{"formula": "zirconium carbide (ZrC)", "sg": "Fm-3m", "case": "Bi diffusion by exchange with a vacancy, Zr sublattice, paired with V_Zr, rich limits at the elemental references or the onset of spontaneous vacancy formation, other compounds not considered", "xc": "PBEsol on r2SCAN geometries", "remark": "the same calculation in r2SCAN missed its lab check; an upper bound; a lower path may be missing; diffusion in real samples may be far faster", "activation energy of diffusion with equilibrium vacancies (Zr-rich) [eV]": 9.88, "activation energy of diffusion with equilibrium vacancies (C-rich) [eV]": 8.91}
{"formula": "RuTi", "sg": "Pm-3m", "case": "Sc diffusion by exchange with a vacancy, initial Sc substitution on the Ru sublattice with an Ru vacancy, most stable pair places Sc on a Ti site, chemical-potential bounds set by the pure elements or zero vacancy formation energy, no other compounds considered", "xc": "r²SCAN", "remark": "this method missed its lab check; a structure wasn't relaxed in its final electronic state; may not be converged with the cell's size; an upper bound; diffusion in real samples may be far faster", "activation energy of diffusion with equilibrium vacancies (Ru-rich) [eV]": 6.61, "activation energy of diffusion with equilibrium vacancies (Ti-rich) [eV]": 4.92}
{"formula": "zirconium nitride (ZrN)", "sg": "Fm-3m", "case": "Ga diffusion by exchange with a vacancy, N sublattice, paired with V_N, rich limits at the elemental references or the onset of spontaneous vacancy formation, other compounds not considered", "xc": "r²SCAN", "remark": "this method missed its lab check; diffusion in real samples may be far faster", "activation energy of diffusion with equilibrium vacancies (Zr-rich) [eV]": 3.15, "activation energy of diffusion with equilibrium vacancies (N-rich) [eV]": 5.36}
{"formula": "ScAl", "sg": "Pm-3m", "case": "Os diffusion by exchange with a vacancy, initial Os substitution on the Sc sublattice with an Sc vacancy, most stable pair places Os on an Al site, chemical-potential bounds set by the pure elements or zero vacancy formation energy, no other compounds considered", "xc": "RPBE on r2SCAN geometries", "remark": "the same calculation in r2SCAN missed its lab check; diffusion in real samples may be far faster", "activation energy of diffusion with equilibrium vacancies (Sc-rich) [eV]": 2.07, "activation energy of diffusion with equilibrium vacancies (Al-rich) [eV]": 1.21}
{"formula": "niobium nitride (NbN)", "sg": "P-6m2", "case": "Ni diffusion by exchange with a vacancy, N sublattice, paired with V_N, rich limits at the elemental references or the onset of spontaneous vacancy formation, other compounds not considered", "xc": "PBEsol on r2SCAN geometries", "remark": "the same calculation in r2SCAN missed its lab check; diffusion in real samples may be far faster", "activation energy of diffusion with equilibrium vacancies (Nb-rich) [eV]": 3.65, "activation energy of diffusion with equilibrium vacancies (N-rich) [eV]": 6.32}
{"formula": "niobium disilicide (NbSi2)", "sg": "P6222", "case": "vanadium diffusion by exchange with a vacancy, Nb sublattice, paired with V_Nb, rich limits at the elemental references or the onset of spontaneous vacancy formation, other compounds not considered", "xc": "r²SCAN", "remark": "this method missed its lab check; an upper bound; diffusion in real samples may be far faster", "activation energy of diffusion with equilibrium vacancies (Nb-rich) [eV]": 8.85, "activation energy of diffusion with equilibrium vacancies (Si-rich) [eV]": 7.25}
{"formula": "titanium diboride (TiB2)", "sg": "P6/mmm", "case": "Sc diffusion by exchange with a vacancy, Ti sublattice, paired with V_Ti, rich limits at the elemental references or the onset of spontaneous vacancy formation, other compounds not considered", "xc": "RPBE on r2SCAN geometries", "remark": "the same calculation in r2SCAN missed its lab check; may not be converged with the cell's size; diffusion in real samples may be far faster", "activation energy of diffusion with equilibrium vacancies (Ti-rich) [eV]": 10.78, "activation energy of diffusion with equilibrium vacancies (B-rich) [eV]": 7.67}
{"formula": "TaC", "sg": "Fm-3m", "case": "Na migration by the vacancy mechanism, on Ta's site, paired with a vacancy of Ta, rich limits set by the pure elements or spontaneous vacancies, ignoring other compounds", "xc": "RPBE on r2SCAN geometries", "remark": "the same calculation in r2SCAN missed its lab check; diffusion in real samples may be far faster", "activation energy of diffusion with equilibrium vacancies (Ta-rich) [eV]": 7.80, "activation energy of diffusion with equilibrium vacancies (C-rich) [eV]": 7.39}
{"formula": "HfC", "sg": "Fm-3m", "case": "Mo migration by the vacancy mechanism, on Hf's site, paired with a vacancy of Hf, rich limits set by the pure elements or spontaneous vacancies, ignoring other compounds", "xc": "r²SCAN", "remark": "this method missed its lab check; a lower path may be missing; diffusion in real samples may be far faster", "activation energy of diffusion with equilibrium vacancies (Hf-rich) [eV]": 13.25, "activation energy of diffusion with equilibrium vacancies (C-rich) [eV]": 11.81}
{"formula": "vanadium aluminum carbide (V2AlC)", "sg": "P63/mmc", "case": "Rh diffusion by exchange with a vacancy, substitutional on the Al site, paired with V_Al", "xc": "PBEsol on r2SCAN geometries", "remark": "the same calculation in r2SCAN missed its lab check; diffusion in real samples may be far faster", "activation energy of diffusion with equilibrium vacancies (against bulk Al) [eV]": 4.03}
{"formula": "Ta2N", "sg": "P-31m", "case": "Y migration by the vacancy mechanism, on Ta's site, paired with a vacancy of Ta, rich limits set by the pure elements or spontaneous vacancies, ignoring other compounds", "xc": "PBEsol on r2SCAN geometries", "remark": "the same calculation in r2SCAN missed its lab check; diffusion in real samples may be far faster", "activation energy of diffusion with equilibrium vacancies (Ta-rich) [eV]": 6.36, "activation energy of diffusion with equilibrium vacancies (N-rich) [eV]": 4.78}
{"formula": "iridium monosilicide (IrSi)", "sg": "Pnma", "case": "Na diffusion by exchange with a vacancy, substitutional on the Si site, paired with a Si vacancy, b < a < c setting, chemical potentials limited by the elemental phases or spontaneous vacancy formation, competing compounds neglected", "xc": "optB86b-vdW on r2SCAN geometries", "remark": "the same calculation in r2SCAN missed its lab check; may not be converged with the cell's size; an upper bound; diffusion in real samples may be far faster", "activation energy of diffusion with equilibrium vacancies (Ir-rich) [eV]": 2.99, "activation energy of diffusion with equilibrium vacancies (Si-rich) [eV]": 4.28}
{"formula": "molybdenum mononitride (MoN)", "sg": "Pnma", "case": "Hf diffusion by exchange with a vacancy, on the Mo site, paired with a V_Mo, axes b < c < a, rich limits from the pure elements or spontaneous vacancy formation, competing phases ignored", "xc": "optB86b-vdW on r2SCAN geometries", "remark": "the same calculation in r2SCAN missed its lab check; the perfect host can distort, which makes this less sure; a structure wasn't relaxed in its final electronic state; diffusion in real samples may be far faster", "activation energy of diffusion with equilibrium vacancies (Mo-rich) [eV]": 3.86, "activation energy of diffusion with equilibrium vacancies (N-rich) [eV]": 2.78}
{"formula": "silver (Ag)", "sg": "Fm-3m", "case": "Sc diffusion by exchange with a vacancy, substitutional on the Ag site, paired with V_Ag", "xc": "r²SCAN", "remark": "this method missed its lab check on differences between solutes", "activation energy of diffusion with equilibrium vacancies [eV]": 1.42, "activation energy of diffusion at a fixed vacancy concentration [eV]": 0.58}
{"formula": "gold (Au)", "sg": "Fm-3m", "case": "K diffusion by exchange with a vacancy, substitutional on the Au site, paired with V_Au", "xc": "RPBE on r2SCAN geometries", "remark": "the same calculation in r2SCAN missed its lab check on differences between solutes", "activation energy of diffusion with equilibrium vacancies [eV]": 0.34, "activation energy of diffusion at a fixed vacancy concentration [eV]": 0.05}
{"formula": "vanadium nitride (VN)", "sg": "P-6m2", "case": "Cd diffusion by exchange with a vacancy, N sublattice, paired with V_N, rich limits at the elemental references or the onset of spontaneous vacancy formation, other compounds not considered", "xc": "r²SCAN", "remark": "this method missed its lab check; a structure wasn't relaxed in its final electronic state; an upper bound; diffusion in real samples may be far faster", "activation energy of diffusion with equilibrium vacancies (V-rich) [eV]": 3.76, "activation energy of diffusion with equilibrium vacancies (N-rich) [eV]": 6.47}
{"formula": "Ni2Al3", "sg": "P-3m1", "case": "Ca migration by the vacancy mechanism, on Al's site, paired with a vacancy of Al, rich limits set by the pure elements or spontaneous vacancies, ignoring other compounds", "xc": "optB86b-vdW on r2SCAN geometries", "remark": "the same calculation in r2SCAN missed its lab check; diffusion in real samples may be far faster", "activation energy of diffusion with equilibrium vacancies (Ni-rich) [eV]": 2.39, "activation energy of diffusion with equilibrium vacancies (Al-rich) [eV]": 3.42}
{"formula": "nickel disilicide (NiSi2)", "sg": "Fm-3m", "case": "Y diffusion by exchange with a vacancy, Ni sublattice, paired with V_Ni, rich limits at the elemental references or the onset of spontaneous vacancy formation, other compounds not considered", "xc": "r²SCAN", "remark": "this method missed its lab check; diffusion in real samples may be far faster", "activation energy of diffusion with equilibrium vacancies (Ni-rich) [eV]": 2.47, "activation energy of diffusion with equilibrium vacancies (Si-rich) [eV]": 2.13}
{"formula": "titanium nitride (TiN)", "sg": "Fm-3m", "case": "Bi diffusion by exchange with a vacancy, N sublattice, paired with V_N, rich limits at the elemental references or the onset of spontaneous vacancy formation, other compounds not considered", "xc": "RPBE on r2SCAN geometries", "remark": "the same calculation in r2SCAN missed its lab check; diffusion in real samples may be far faster", "activation energy of diffusion with equilibrium vacancies (Ti-rich) [eV]": 2.33, "activation energy of diffusion with equilibrium vacancies (N-rich) [eV]": 4.09}
{"formula": "TiAlN2", "sg": "I41/amd", "case": "Ga diffusion by exchange with a vacancy, ordered compound, not a random alloy, X_N–V_N pair (X = migrating atom)", "xc": "RPBE on r2SCAN geometries", "remark": "the same calculation in r2SCAN missed its lab check; diffusion in real samples may be far faster", "activation energy of diffusion with equilibrium vacancies (against N2) [eV]": 5.53}
{"formula": "hafnium nitride (HfN)", "sg": "Fm-3m", "case": "Fe diffusion by exchange with a vacancy, Hf sublattice, paired with V_Hf, rich limits at the elemental references or the onset of spontaneous vacancy formation, other compounds not considered", "xc": "optB86b-vdW on r2SCAN geometries", "remark": "the same calculation in r2SCAN missed its lab check; diffusion in real samples may be far faster", "activation energy of diffusion with equilibrium vacancies (Hf-rich) [eV]": 4.73, "activation energy of diffusion with equilibrium vacancies (N-rich) [eV]": 3.07}
{"formula": "ZrSi2", "sg": "Cmcm", "case": "Sb migration by the vacancy mechanism, on Si's site, paired with a vacancy of Si, axes c < a < b, rich limits set by the pure elements or spontaneous vacancies, ignoring other compounds", "xc": "r²SCAN", "remark": "this method missed its lab check; diffusion in real samples may be far faster", "activation energy of diffusion with equilibrium vacancies (Zr-rich) [eV]": 0.84, "activation energy of diffusion with equilibrium vacancies (Si-rich) [eV]": 1.63}
{"formula": "OsAl", "sg": "Pm-3m", "case": "Ag diffusion by exchange with a vacancy, Os sublattice, paired with V_Os, rich limits at the elemental references or the onset of spontaneous vacancy formation, other compounds not considered", "xc": "PBEsol on r2SCAN geometries", "remark": "the same calculation in r2SCAN missed its lab check; an upper bound; diffusion in real samples may be far faster", "activation energy of diffusion with equilibrium vacancies (Os-rich) [eV]": 4.31, "activation energy of diffusion with equilibrium vacancies (Al-rich) [eV]": 3.60}
{"formula": "rhodium silicide (RhSi)", "sg": "Pnma", "case": "Fe diffusion by exchange with a vacancy, substitutional on the Rh site, paired with a Rh vacancy, b < a < c setting, chemical potentials limited by the elemental phases or spontaneous vacancy formation, competing compounds neglected", "xc": "RPBE on r2SCAN geometries", "remark": "the same calculation in r2SCAN missed its lab check; an upper bound; diffusion in real samples may be far faster", "activation energy of diffusion with equilibrium vacancies (Rh-rich) [eV]": 5.03, "activation energy of diffusion with equilibrium vacancies (Si-rich) [eV]": 3.45}
{"formula": "tantalum disilicide (TaSi2)", "sg": "P6222", "case": "Rh diffusion by exchange with a vacancy, Ta sublattice, paired with V_Ta, rich limits at the elemental references or the onset of spontaneous vacancy formation, other compounds not considered", "xc": "optB86b-vdW on r2SCAN geometries", "remark": "the same calculation in r2SCAN missed its lab check; an upper bound; a lower path may be missing; diffusion in real samples may be far faster", "activation energy of diffusion with equilibrium vacancies (Ta-rich) [eV]": 8.13, "activation energy of diffusion with equilibrium vacancies (Si-rich) [eV]": 6.77}
{"formula": "titanium trialuminide (TiAl3)", "sg": "I4/mmm", "case": "K diffusion by exchange with a vacancy, Al sublattice, paired with V_Al, rich limits at the elemental references or the onset of spontaneous vacancy formation, other compounds not considered", "xc": "optB86b-vdW on r2SCAN geometries", "remark": "the same calculation in r2SCAN missed its lab check; diffusion in real samples may be far faster", "activation energy of diffusion with equilibrium vacancies (Ti-rich) [eV]": 2.61, "activation energy of diffusion with equilibrium vacancies (Al-rich) [eV]": 3.15}
{"formula": "niobium carbide (NbC)", "sg": "Fm-3m", "case": "Ge diffusion by exchange with a vacancy, Nb sublattice, paired with V_Nb, rich limits at the elemental references or the onset of spontaneous vacancy formation, other compounds not considered", "xc": "r²SCAN", "remark": "this method missed its lab check; diffusion in real samples may be far faster", "activation energy of diffusion with equilibrium vacancies (Nb-rich) [eV]": 7.10, "activation energy of diffusion with equilibrium vacancies (C-rich) [eV]": 7.03}
{"formula": "Ti", "sg": "P63/mmc", "case": "Cd migration by the vacancy mechanism, on Ti's site, paired with a vacancy of Ti", "xc": "r²SCAN", "remark": "this method missed its lab check on differences between solutes; a structure wasn't relaxed in its final electronic state", "activation energy of diffusion with equilibrium vacancies [eV]": 2.82, "activation energy of diffusion at a fixed vacancy concentration [eV]": 0.48}
{"formula": "tungsten (W)", "sg": "Pm-3n", "case": "Ti diffusion by exchange with a vacancy, substitutional on the W site, paired with V_W", "xc": "r²SCAN", "remark": "this method missed its lab check on differences between solutes", "activation energy of diffusion with equilibrium vacancies [eV]": 6.85, "activation energy of diffusion at a fixed vacancy concentration [eV]": 3.09}
{"formula": "hafnium (Hf)", "sg": "P63/mmc", "case": "Zr diffusion by exchange with a vacancy, substitutional on the Hf site, paired with V_Hf", "xc": "optB86b-vdW on r2SCAN geometries", "remark": "the same calculation in r2SCAN missed its lab check on differences between solutes", "activation energy of diffusion with equilibrium vacancies [eV]": 3.22, "activation energy of diffusion at a fixed vacancy concentration [eV]": 0.90}
{"formula": "osmium (Os)", "sg": "P63/mmc", "case": "Nb diffusion by exchange with a vacancy, substitutional on the Os site, paired with V_Os", "xc": "optB86b-vdW on r2SCAN geometries", "remark": "the same calculation in r2SCAN missed its lab check on differences between solutes", "activation energy of diffusion with equilibrium vacancies [eV]": 6.22, "activation energy of diffusion at a fixed vacancy concentration [eV]": 2.92}
{"formula": "trimolybdenum silicide (Mo3Si)", "sg": "Pm-3n", "case": "Li diffusion by exchange with a vacancy, Mo sublattice, paired with V_Mo, rich limits at the elemental references or the onset of spontaneous vacancy formation, other compounds not considered", "xc": "RPBE on r2SCAN geometries", "remark": "the same calculation in r2SCAN missed its lab check; diffusion in real samples may be far faster", "activation energy of diffusion with equilibrium vacancies (Mo-rich) [eV]": 4.09, "activation energy of diffusion with equilibrium vacancies (Si-rich) [eV]": 3.68}